Within DFT-PBEsol, wurtzite GaN with Zn on 16.7% of the cation sites and Zr on 16.7% of the cation sites ((0001) film at -2% biaxial strain, one quasi-random Ga32Zn8Zr8N48 cell) (remark: the same calculation in r2SCAN+rVV10 missed its lab check) is found to have an ε∞ (E ⊥ c) of 6.65 and an extraordinary component of the high-frequency dielectric tensor, E ∥ c of 6.93.